Relaxed structures from a DFT study of an O vacancy near the interface of amorphous La2O3 on amorphous HfO2

They can include metastable forms and reference structures, such as a clean host or a free molecule. Learned potentials proposed many of the starting structures, and made any amorphous part.

A periodic cell (Hf40La36O133, charge +1, net moment 1 μB), relaxed in r2SCAN:
209
Lattice="11 0 0 0 11 0 0 0 24.8596" pbc="T T T"
La 1.927 9.185 0.05
O 4.475 6.137 0.324
Hf 9.611 7.083 0.287
O 8.243 2.202 0.384
La 1.146 4.765 0.453
O 0.516 7.412 0.847
La 7.611 10.508 0.915
O 0.67 10.834 0.909
La 4.442 1.919 1.065
La 7.375 4.38 1.476
O 9.449 5.449 1.479
O 8.844 8.472 1.467
O 0.337 2.958 1.629
O 5.913 8.549 1.581
O 2.885 8.585 2.023
O 6.033 0.554 2.304
O 4.466 3.71 2.5
La 4.096 6.001 2.816
La 0.755 0.751 2.943
O 1.643 5.619 2.958
O 6.433 5.851 3.147
O 3.223 0.825 3.179
La 4.592 9.757 3.204
La 0.897 7.851 3.274
La 7.798 7.678 3.442
O 9.484 0.114 3.451
O 8.096 3.536 3.573
La 10.421 4.434 3.564
La 7.588 1.269 4.01
O 9.933 6.87 4.145
La 3.646 2.743 4.529
O 1.05 9.976 4.457
O 6.694 9.399 4.557
O 3.894 8.168 4.944
O 4.218 4.992 5.092
O 5.802 2.27 5.325
La 6.574 4.572 5.329
La 9.884 10.138 5.752
O 10.198 4.264 5.851
O 7.413 6.671 5.877
O 8.527 0.926 6.214
La 2.647 10.437 6.179
O 0.71 7.666 6.407
La 2.736 6.457 6.499
La 5.77 8.293 6.52
O 2.789 1.926 6.639
La 9.718 6.454 6.606
La 0.522 2.643 7.002
O 5.066 10.483 7.094
O 0.571 10.872 7.179
La 6.594 1.235 7.457
O 9.163 8.798 7.627
O 1.724 4.565 7.695
O 3.076 8.674 7.788
O 6.497 3.539 7.932
O 4.414 5.798 7.973
La 3.921 3.477 8.309
La 0.659 8.818 8.537
O 9.687 5.951 8.924
O 5.936 8.165 9.08
O 0.508 2.382 9.34
La 4.364 9.975 9.367
O 7.458 0.22 9.526
O 4.52 1.375 9.524
La 7.724 4.82 9.563
La 8.077 8.918 9.698
La 0.619 4.96 9.981
O 1.763 7.091 9.987
O 2.098 10.319 9.988
La 4.056 6.609 10.056
La 9.719 0.976 10.22
O 2.914 4.018 10.398
O 10.272 9.582 10.382
O 9.052 3.317 10.561
La 2.141 1.429 10.759
O 5.889 4.131 11.12
La 6.175 1.807 11.317
O 3.943 8.582 11.576
O 7.829 5.991 11.704
La 1.341 8.847 11.781
O 8.377 1.166 12.163
O 0.109 1.344 12.222
O 10.829 7.069 12.336
O 7.676 9.543 12.317
O 3.9 1.639 12.354
O 0.961 4.632 12.44
O 4.423 5.897 12.384
La 3.171 3.899 12.829
Hf 6.383 5.173 12.836
La 9.626 3.228 12.9
La 8.704 7.672 13.082
O 2.067 10.747 13.196
O 7.199 3.316 13.335
Hf 4.25 7.713 13.358
O 6.047 0.769 13.611
O 2.239 7.498 13.598
O 6.25 7.215 13.679
Hf 8.056 10.956 13.654
Hf 0.756 6.163 13.834
Hf 3.9 0.377 14.006
O 9.905 9.876 14.124
Hf 0.445 0.58 14.159
O 4.434 9.448 14.432
O 5.241 4.397 14.492
O 9.603 1.508 14.558
O 1.35 2.295 14.631
O 10.6 4.558 14.727
O 7.908 5.827 14.795
O 2.397 5.04 14.895
Hf 6.298 2.471 14.96
O 10.321 7.237 15.012
O 4.195 2.024 15.051
O 7.658 8.998 15.412
O 4.474 7.069 15.492
O 7.502 0.8 15.678
Hf 6.591 7.137 15.75
O 2.713 10.879 15.887
Hf 1.136 3.72 15.994
O 8.078 3.356 16.062
Hf 4.142 4.905 16.134
Hf 9.374 5.411 16.143
Hf 9.72 8.916 16.055
O 10.996 0.034 16.205
Hf 3.965 9.102 16.419
O 5.122 0.04 16.466
Hf 9.297 1.445 16.683
O 5.461 3.029 16.87
O 2.925 3.441 16.879
O 0.389 5.674 16.887
O 8.65 7.185 17.009
Hf 6.835 10.284 17.042
Hf 3.771 1.54 17.17
O 10.679 2.92 17.166
O 5.944 5.586 17.215
O 2.237 8.376 17.177
O 5.781 8.469 17.219
O 8.837 10.435 17.421
Hf 1.453 10.345 17.547
O 3.345 6.048 17.64
O 10.854 8.918 17.727
Hf 7.109 3.669 17.876
O 1.852 1.383 18.037
O 8.76 4.888 18.059
O 7.892 1.818 18.201
Hf 1.423 6.621 18.289
O 3.495 10.319 18.255
O 1.421 4.505 18.995
Hf 4.834 6.25 18.977
O 6.249 10.343 18.985
O 10.11 1.048 19.093
O 4.61 1.7 19.135
Hf 0.572 2.63 19.169
Hf 8.885 6.523 19.197
O 8.463 8.505 19.202
Hf 9.85 10.007 19.314
O 10.854 6.962 19.64
O 0.929 10.308 19.557
O 6.842 6.502 19.675
O 4.433 4.554 19.842
O 7.024 3.421 19.873
Hf 4.466 10.803 19.942
O 2.706 6.649 20.087
O 4.772 7.962 20.059
Hf 6.678 8.638 20.142
Hf 8.433 1.856 20.345
O 9.931 3.293 20.31
Hf 5.241 2.845 20.802
Hf 2.417 4.68 20.82
O 8.477 10.754 20.77
O 1.696 2.606 20.855
O 10.335 9.121 21.236
O 3.151 9.666 21.161
O 9.062 5.881 21.265
O 5.737 9.962 21.405
O 0.631 5.208 21.485
Hf 1.217 9.959 21.472
O 6.706 1.679 21.641
O 4.12 1.069 21.655
Hf 3.6 7.656 21.828
O 7.561 7.966 21.794
Hf 10.815 7.026 21.927
O 3.693 3.498 22.05
Hf 10.114 4.036 22.271
O 6.072 4.263 22.263
O 9.105 2.175 22.42
Hf 7.326 5.943 22.437
O 1.53 8.136 22.427
Hf 8.568 9.581 22.526
O 2.973 5.859 22.585
O 1.069 0.436 22.71
O 5.355 6.712 22.673
Hf 2.44 2.038 22.852
Hf 4.979 10.715 23.114
O 8.366 4.394 23.348
O 0.634 3.131 23.391
O 9.7 8.097 23.361
Hf 7.264 2.562 23.476
Hf 4.472 4.778 23.602
O 10.607 5.76 23.637
O 4.097 8.829 23.656
O 6.699 9.432 23.832
O 9.074 10.74 23.98
O 3.343 0.586 24.119
O 6.055 0.963 24.212
O 7.407 6.623 24.402
O 3.055 3.434 24.451
La 10.439 1.473 24.592
Hf 5.687 7.755 24.625
O 5.841 3.599 24.687

A periodic cell (Hf40La36O133, charge +1, net moment 1 μB), relaxed in r2SCAN:
209
Lattice="11 0 0 0 11 0 0 0 24.8596" pbc="T T T"
La 1.952 9.124 0.12
La 1.164 4.704 0.31
O 4.447 6.144 0.309
Hf 9.676 7.094 0.329
O 8.269 2.177 0.37
O 0.581 7.318 0.922
La 7.598 10.515 0.913
O 0.7 10.817 0.918
La 4.395 1.927 1.071
La 7.484 4.372 1.438
O 9.505 5.448 1.489
O 8.853 8.476 1.467
O 0.394 3.003 1.597
O 5.906 8.558 1.589
O 2.898 8.554 2.092
O 6.038 0.603 2.296
O 4.045 3.769 2.423
La 4.089 6.027 2.845
La 0.764 0.803 2.937
O 6.429 5.798 3.103
O 3.233 0.843 3.168
La 4.601 9.793 3.239
La 7.757 7.678 3.436
O 9.512 0.117 3.46
O 8.161 3.537 3.545
La 0.915 7.939 3.463
La 10.476 4.531 3.623
O 1.749 5.829 3.737
La 7.622 1.292 3.992
O 9.879 6.901 4.15
La 3.631 2.781 4.529
O 6.662 9.399 4.545
O 1.075 10.096 4.512
O 3.866 8.237 4.991
O 4.349 4.97 5.102
O 5.811 2.268 5.276
La 6.652 4.554 5.347
La 9.894 10.192 5.782
O 10.089 4.307 5.868
O 7.393 6.7 5.878
O 8.53 0.978 6.22
La 2.655 10.49 6.232
La 2.659 6.415 6.341
O 0.682 7.769 6.331
La 5.716 8.27 6.548
La 9.686 6.523 6.615
O 2.765 1.986 6.651
La 0.479 2.683 7.004
O 5.061 10.498 7.108
O 0.553 10.927 7.233
La 6.576 1.249 7.441
O 9.148 8.829 7.629
O 1.661 4.613 7.659
O 3.054 8.719 7.834
O 6.474 3.569 7.903
O 4.345 5.855 7.913
La 3.91 3.53 8.278
La 0.67 8.836 8.536
O 9.655 5.998 8.932
O 5.921 8.17 9.088
O 0.492 2.429 9.338
La 4.36 10 9.389
O 7.441 0.238 9.518
O 4.5 1.409 9.51
La 7.711 4.832 9.56
La 8.069 8.932 9.696
La 0.591 4.993 9.979
La 4.005 6.645 10.003
O 1.717 7.124 10.004
O 2.084 10.351 10.004
La 9.717 0.984 10.202
O 2.904 4.082 10.363
O 10.263 9.596 10.38
O 9.03 3.319 10.544
La 2.135 1.464 10.733
O 5.884 4.131 11.111
La 6.169 1.814 11.306
O 3.927 8.605 11.57
O 7.845 5.968 11.717
La 1.318 8.869 11.787
O 8.373 1.167 12.151
O 0.104 1.35 12.209
O 3.886 1.653 12.347
O 10.816 7.071 12.335
O 7.663 9.541 12.31
O 0.952 4.635 12.428
O 4.423 5.913 12.353
La 3.172 3.927 12.797
Hf 6.373 5.175 12.826
La 9.612 3.234 12.887
La 8.696 7.672 13.084
O 2.057 10.746 13.207
O 7.192 3.317 13.329
Hf 4.244 7.72 13.339
O 6.041 0.771 13.6
O 2.236 7.496 13.586
Hf 8.048 10.957 13.641
O 6.245 7.213 13.67
Hf 0.75 6.165 13.826
Hf 3.891 0.381 13.994
Hf 0.432 0.586 14.145
O 9.896 9.878 14.112
O 4.432 9.454 14.425
O 9.595 1.514 14.549
O 5.23 4.395 14.479
O 1.347 2.29 14.626
O 10.596 4.559 14.72
O 7.904 5.83 14.801
O 2.395 5.037 14.884
Hf 6.295 2.467 14.954
O 10.321 7.24 15.011
O 4.197 2.013 15.055
O 7.659 8.987 15.415
O 4.469 7.069 15.481
O 7.498 0.787 15.671
Hf 6.58 7.133 15.743
O 2.721 10.879 15.898
Hf 1.133 3.717 15.98
O 8.072 3.344 16.056
Hf 4.136 4.901 16.125
Hf 9.377 5.42 16.14
Hf 9.724 8.922 16.053
O 10.994 0.021 16.194
Hf 3.964 9.101 16.412
O 5.127 0.034 16.482
Hf 9.294 1.439 16.674
O 5.458 3.028 16.866
O 2.92 3.435 16.871
O 0.392 5.671 16.883
O 8.665 7.186 17.019
Hf 6.838 10.271 17.043
Hf 3.772 1.534 17.166
O 10.684 2.907 17.159
O 5.943 5.583 17.203
O 2.235 8.372 17.169
O 5.776 8.46 17.217
O 8.839 10.431 17.424
Hf 1.455 10.339 17.549
O 3.345 6.046 17.635
O 10.856 8.915 17.729
Hf 7.111 3.664 17.868
O 1.855 1.372 18.041
O 8.762 4.881 18.05
O 7.896 1.812 18.197
Hf 1.425 6.618 18.285
O 3.495 10.301 18.265
O 1.424 4.502 18.99
Hf 4.84 6.255 18.966
O 6.256 10.327 18.99
O 10.117 1.035 19.1
O 4.615 1.688 19.135
Hf 0.577 2.623 19.159
Hf 8.886 6.516 19.19
O 8.471 8.499 19.211
Hf 9.859 9.996 19.32
O 10.855 6.953 19.643
O 0.939 10.286 19.566
O 6.848 6.505 19.657
O 4.451 4.556 19.828
O 7.034 3.418 19.867
Hf 4.472 10.789 19.942
O 2.709 6.645 20.088
O 4.78 7.953 20.072
Hf 6.687 8.628 20.154
Hf 8.436 1.842 20.338
O 9.931 3.285 20.299
O 1.707 2.601 20.842
Hf 5.255 2.84 20.787
Hf 2.426 4.674 20.809
O 8.485 10.739 20.781
O 10.342 9.105 21.245
O 3.162 9.655 21.179
O 9.065 5.86 21.273
O 5.744 9.953 21.412
O 0.639 5.196 21.486
Hf 1.226 9.942 21.484
O 6.709 1.671 21.631
O 4.123 1.059 21.656
Hf 3.607 7.642 21.84
O 7.577 7.947 21.805
Hf 10.823 7.016 21.924
O 3.714 3.5 22.022
Hf 10.102 4.027 22.251
O 6.098 4.242 22.282
O 9.101 2.167 22.411
O 1.537 8.117 22.437
Hf 7.344 5.934 22.47
Hf 8.583 9.561 22.535
O 2.976 5.842 22.593
O 1.067 0.442 22.693
O 5.369 6.691 22.678
Hf 2.471 2.013 22.817
Hf 4.981 10.695 23.122
O 0.63 3.126 23.373
O 8.381 4.378 23.378
O 9.731 8.09 23.386
Hf 7.261 2.547 23.475
Hf 4.493 4.768 23.6
O 10.612 5.749 23.633
O 4.1 8.81 23.669
O 6.7 9.419 23.839
O 9.079 10.727 23.985
O 3.348 0.572 24.118
O 6.057 0.958 24.204
O 3.064 3.394 24.389
O 7.415 6.607 24.428
La 10.461 1.438 24.57
Hf 5.692 7.739 24.645
O 5.844 3.597 24.722

A periodic cell (Hf40La36O133, charge +1, net moment 1 μB), relaxed in r2SCAN:
209
Lattice="11 0 0 0 11 0 0 0 24.8596" pbc="T T T"
La 1.921 9.186 0.028
O 4.45 6.142 0.327
Hf 9.589 7.097 0.304
O 8.243 2.208 0.382
La 1.193 4.794 0.401
O 0.504 7.419 0.837
La 7.598 10.545 0.89
O 0.657 10.832 0.867
La 4.436 1.919 1.06
O 8.812 8.514 1.42
La 7.35 4.384 1.518
O 0.343 2.962 1.586
O 5.879 8.554 1.581
O 9.395 5.576 1.66
O 2.847 8.62 2.016
O 6.021 0.555 2.294
O 4.454 3.714 2.496
La 4.083 5.996 2.846
La 0.79 0.707 2.914
O 1.564 5.59 2.952
O 3.237 0.844 3.115
O 6.404 5.826 3.157
La 4.564 9.761 3.199
La 0.87 7.857 3.255
O 9.529 0.165 3.423
La 7.752 7.735 3.419
La 10.47 4.243 3.486
O 8.102 3.504 3.582
La 7.585 1.217 4.025
O 9.835 7.738 4.41
O 1.131 9.959 4.436
La 3.659 2.715 4.521
O 6.653 9.435 4.542
O 3.921 8.095 4.914
O 4.202 4.954 5.088
O 5.797 2.245 5.326
La 6.565 4.551 5.332
O 10.325 4.33 5.746
La 9.921 10.031 5.667
O 7.399 6.638 5.867
O 8.516 0.862 6.193
La 2.668 10.415 6.205
La 2.748 6.415 6.516
O 0.762 7.596 6.486
La 5.758 8.272 6.518
O 2.783 1.902 6.628
La 9.708 6.489 6.597
La 0.545 2.621 6.99
O 5.081 10.463 7.103
O 0.614 10.817 7.161
La 6.629 1.2 7.452
O 9.203 8.769 7.649
O 1.754 4.509 7.718
O 3.134 8.629 7.795
O 6.535 3.512 7.923
O 4.446 5.75 7.983
La 3.941 3.441 8.315
La 0.676 8.809 8.54
O 9.686 5.922 8.896
O 5.96 8.134 9.078
O 0.5 2.344 9.315
La 4.397 9.954 9.381
O 7.458 0.192 9.534
O 4.525 1.356 9.532
La 7.724 4.809 9.555
La 8.1 8.892 9.694
La 0.626 4.934 9.967
La 4.067 6.594 10.049
O 1.774 7.059 9.992
O 2.128 10.296 9.984
La 9.715 0.961 10.22
O 2.907 3.966 10.404
O 10.286 9.577 10.396
O 9.064 3.311 10.559
La 2.143 1.407 10.752
O 5.887 4.119 11.111
La 6.173 1.794 11.318
O 3.956 8.566 11.574
O 7.832 5.977 11.706
La 1.348 8.832 11.776
O 8.376 1.16 12.163
O 0.111 1.342 12.22
O 10.826 7.068 12.338
O 7.674 9.534 12.322
O 3.897 1.623 12.354
O 0.957 4.627 12.436
O 4.42 5.882 12.381
La 3.165 3.882 12.827
Hf 6.379 5.161 12.83
La 9.624 3.225 12.894
La 8.701 7.663 13.084
O 2.063 10.734 13.194
O 7.195 3.308 13.332
Hf 4.251 7.699 13.356
O 6.045 0.76 13.613
O 2.24 7.488 13.596
O 6.249 7.201 13.678
Hf 8.055 10.949 13.653
Hf 0.755 6.156 13.83
Hf 3.897 0.366 14.006
O 9.902 9.871 14.127
Hf 0.442 0.573 14.152
O 4.432 9.437 14.429
O 5.241 4.389 14.492
O 9.604 1.505 14.556
O 1.353 2.286 14.629
O 10.601 4.551 14.726
O 7.91 5.822 14.802
O 2.397 5.032 14.894
O 4.192 2.016 15.05
Hf 6.295 2.464 14.957
O 10.321 7.231 15.014
O 7.656 8.987 15.415
O 4.474 7.06 15.492
O 7.501 0.792 15.678
Hf 6.59 7.127 15.75
O 2.713 10.871 15.885
Hf 1.136 3.711 15.988
O 8.078 3.348 16.059
Hf 4.139 4.898 16.132
Hf 9.378 5.407 16.144
Hf 9.72 8.909 16.055
O 10.995 0.032 16.203
Hf 3.965 9.094 16.417
O 5.122 0.031 16.462
Hf 9.297 1.441 16.678
O 5.46 3.021 16.868
O 2.923 3.436 16.881
O 0.391 5.668 16.888
O 8.655 7.18 17.014
Hf 6.835 10.275 17.038
Hf 3.771 1.534 17.168
O 10.68 2.916 17.165
O 5.943 5.578 17.214
O 2.237 8.371 17.178
O 5.779 8.46 17.221
O 8.837 10.432 17.42
Hf 1.452 10.341 17.542
O 3.343 6.043 17.641
O 10.853 8.914 17.725
Hf 7.11 3.664 17.871
O 1.852 1.378 18.036
O 8.76 4.882 18.058
O 7.896 1.816 18.201
Hf 1.421 6.617 18.29
O 3.495 10.316 18.253
O 1.418 4.508 19.001
Hf 4.834 6.247 18.974
O 6.247 10.339 18.98
O 10.112 1.047 19.099
O 4.611 1.698 19.132
Hf 0.573 2.628 19.165
Hf 8.883 6.52 19.192
O 8.463 8.503 19.203
Hf 9.848 10.006 19.311
O 10.851 6.961 19.644
O 0.928 10.301 19.552
O 6.842 6.502 19.666
O 4.432 4.555 19.844
O 7.023 3.421 19.869
Hf 4.465 10.802 19.938
O 2.703 6.647 20.091
O 4.77 7.955 20.062
Hf 6.675 8.634 20.136
Hf 8.434 1.858 20.343
O 9.934 3.296 20.307
O 1.703 2.608 20.849
Hf 5.243 2.844 20.799
Hf 2.415 4.68 20.823
O 8.475 10.754 20.765
O 10.332 9.119 21.236
O 3.151 9.664 21.162
O 9.06 5.878 21.27
O 5.738 9.964 21.399
O 0.63 5.217 21.497
Hf 1.216 9.957 21.465
O 4.119 1.07 21.649
O 6.707 1.683 21.64
Hf 3.595 7.652 21.828
O 7.549 7.961 21.793
Hf 10.806 7.03 21.93
O 3.7 3.502 22.05
Hf 10.11 4.041 22.268
O 6.082 4.262 22.264
O 9.102 2.186 22.416
Hf 7.327 5.945 22.447
O 1.525 8.133 22.422
Hf 8.56 9.579 22.518
O 2.963 5.857 22.598
O 1.067 0.442 22.692
O 5.35 6.702 22.678
Hf 2.443 2.036 22.841
Hf 4.977 10.714 23.108
O 0.642 3.139 23.378
O 8.372 4.401 23.362
O 9.686 8.093 23.36
Hf 7.263 2.575 23.478
Hf 4.481 4.782 23.601
O 4.093 8.826 23.648
O 10.598 5.753 23.663
O 6.687 9.434 23.83
O 9.062 10.758 23.952
O 3.339 0.584 24.109
O 6.049 0.972 24.201
O 3.058 3.436 24.445
O 7.396 6.62 24.415
La 10.438 1.479 24.574
Hf 5.675 7.756 24.631
O 5.844 3.613 24.693

A periodic cell (Hf40La36O133), relaxed in r2SCAN:
209
Lattice="11 0 0 0 11 0 0 0 24.8596" pbc="T T T"
La 1.912 9.193 0.052
O 4.468 6.15 0.321
Hf 9.614 7.08 0.288
O 8.241 2.213 0.386
La 1.126 4.764 0.497
O 0.505 7.428 0.856
La 7.623 10.507 0.934
O 0.649 10.845 0.856
La 4.438 1.925 1.089
O 9.496 5.42 1.445
La 7.407 4.39 1.474
O 8.807 8.448 1.457
O 0.322 2.946 1.601
O 5.893 8.554 1.583
O 2.859 8.612 2.023
O 6.037 0.55 2.3
O 4.429 3.719 2.504
La 4.101 6.019 2.837
O 1.642 5.629 2.941
La 0.75 0.714 2.958
O 6.448 5.85 3.141
O 3.229 0.832 3.155
La 4.568 9.761 3.211
La 0.892 7.842 3.297
O 9.426 0.005 3.416
La 7.787 7.702 3.465
O 8.1 3.527 3.562
La 10.432 4.392 3.604
La 7.59 1.264 4.012
O 9.917 6.881 4.152
La 3.587 2.764 4.533
O 1.075 9.975 4.485
O 6.626 9.389 4.567
O 3.895 8.065 4.879
O 4.224 4.98 5.099
O 5.807 2.266 5.325
La 6.579 4.556 5.318
La 9.915 10.191 5.756
O 10.112 4.289 5.902
O 7.381 6.681 5.885
O 8.492 0.918 6.216
La 2.63 10.553 6.212
O 0.699 7.65 6.407
La 2.722 6.459 6.482
La 5.716 8.274 6.511
La 9.686 6.486 6.608
O 2.855 1.965 6.743
La 0.499 2.702 6.978
O 5.059 10.481 7.102
O 0.59 10.876 7.249
La 6.57 1.24 7.448
O 9.183 8.827 7.63
O 1.706 4.595 7.715
O 3.075 8.684 7.766
O 6.488 3.548 7.948
O 4.407 5.826 7.966
La 3.927 3.491 8.309
La 0.669 8.809 8.528
O 9.67 5.998 8.95
O 5.939 8.156 9.093
O 0.517 2.386 9.379
La 4.368 9.965 9.364
O 7.46 0.227 9.527
O 4.523 1.368 9.549
La 7.724 4.831 9.56
La 8.089 8.926 9.673
La 0.613 4.963 9.973
O 1.767 7.096 10.005
O 2.11 10.31 9.996
La 4.053 6.605 10.055
La 9.732 0.981 10.206
O 2.914 4.041 10.411
O 10.278 9.586 10.393
O 9.05 3.323 10.555
La 2.155 1.432 10.736
O 5.89 4.137 11.124
La 6.178 1.808 11.309
O 3.949 8.583 11.581
O 7.846 5.974 11.725
La 1.34 8.852 11.776
O 8.383 1.171 12.159
O 0.112 1.347 12.227
O 10.826 7.079 12.342
O 7.67 9.549 12.325
O 3.898 1.649 12.364
O 0.952 4.639 12.444
O 4.425 5.899 12.392
La 3.166 3.904 12.82
Hf 6.384 5.172 12.84
La 9.627 3.235 12.888
La 8.702 7.679 13.077
O 2.068 10.744 13.208
O 7.202 3.318 13.34
Hf 4.25 7.716 13.359
O 6.049 0.774 13.613
O 2.239 7.5 13.601
Hf 8.056 10.965 13.65
O 6.252 7.218 13.68
Hf 0.753 6.168 13.835
Hf 3.9 0.383 14.006
O 9.902 9.884 14.128
Hf 0.443 0.588 14.151
O 4.436 9.453 14.435
O 5.244 4.396 14.496
O 9.603 1.521 14.559
O 1.355 2.298 14.634
O 10.599 4.561 14.728
O 7.906 5.831 14.803
O 2.398 5.043 14.897
Hf 6.298 2.474 14.962
O 10.318 7.243 15.013
O 4.198 2.023 15.06
O 7.657 9.001 15.418
O 4.477 7.073 15.494
O 7.503 0.804 15.68
Hf 6.591 7.14 15.752
O 2.719 10.883 15.893
Hf 1.137 3.724 15.992
O 8.078 3.362 16.065
Hf 4.143 4.907 16.135
Hf 9.374 5.414 16.145
Hf 9.719 8.921 16.055
O 10.997 0.045 16.205
Hf 3.967 9.109 16.421
O 5.127 0.043 16.473
Hf 9.299 1.451 16.681
O 5.463 3.033 16.874
O 2.926 3.444 16.881
O 0.391 5.68 16.884
O 8.652 7.189 17.011
Hf 6.838 10.286 17.046
Hf 3.773 1.543 17.175
O 10.68 2.927 17.166
O 5.944 5.589 17.216
O 2.239 8.383 17.179
O 5.781 8.473 17.224
O 8.84 10.444 17.422
Hf 1.453 10.352 17.546
O 3.347 6.053 17.637
O 10.853 8.927 17.723
Hf 7.11 3.674 17.881
O 1.852 1.389 18.037
O 8.761 4.893 18.062
O 7.897 1.826 18.202
Hf 1.424 6.623 18.29
O 3.497 10.327 18.259
O 1.423 4.515 18.991
Hf 4.83 6.259 18.978
O 6.253 10.349 18.987
O 10.114 1.055 19.101
O 4.613 1.706 19.137
Hf 0.574 2.64 19.17
Hf 8.884 6.53 19.198
O 8.463 8.512 19.2
Hf 9.851 10.014 19.317
O 10.854 6.971 19.632
O 0.931 10.308 19.554
O 6.84 6.511 19.669
O 4.437 4.559 19.839
O 7.028 3.429 19.877
Hf 4.47 10.81 19.947
O 2.713 6.655 20.079
O 4.774 7.971 20.06
Hf 6.68 8.644 20.146
O 9.936 3.304 20.307
Hf 8.437 1.864 20.354
O 1.704 2.617 20.846
Hf 5.244 2.852 20.81
Hf 2.421 4.688 20.823
O 8.477 10.76 20.771
O 10.335 9.129 21.235
O 3.153 9.673 21.159
O 9.06 5.889 21.261
O 5.739 9.969 21.408
O 0.632 5.221 21.473
Hf 1.219 9.964 21.47
O 6.708 1.684 21.642
O 4.125 1.076 21.655
Hf 3.607 7.664 21.834
O 7.564 7.969 21.793
Hf 10.813 7.036 21.929
O 3.694 3.505 22.05
Hf 10.121 4.047 22.273
O 6.068 4.268 22.266
O 9.104 2.187 22.413
Hf 7.323 5.946 22.441
O 1.532 8.139 22.42
Hf 8.563 9.589 22.534
O 2.979 5.864 22.575
O 1.072 0.45 22.691
O 5.357 6.721 22.67
Hf 2.442 2.047 22.857
Hf 4.98 10.723 23.122
O 8.368 4.4 23.346
O 0.643 3.141 23.376
O 9.703 8.114 23.366
Hf 7.264 2.565 23.486
Hf 4.468 4.779 23.618
O 10.606 5.774 23.622
O 4.096 8.835 23.653
O 6.699 9.435 23.834
O 9.052 10.766 23.973
O 3.344 0.595 24.116
O 6.055 0.972 24.212
O 7.402 6.622 24.401
O 3.058 3.438 24.453
La 10.446 1.488 24.595
Hf 5.686 7.761 24.631
O 5.848 3.613 24.694
